A Zn atom (bonded to 4 O at 1.91 to 2.03 Å) in amorphous InGaZnO4 of low density (5.53 g/cm³) (defect-free, quenched sample 8) was studied in r2SCAN (remark: such values missed their lab check; a learned potential made the glass), where its zinc-67 quadrupolar coupling C_Q equals -16.6 MHz and its quadrupole asymmetry parameter η equals 0.83.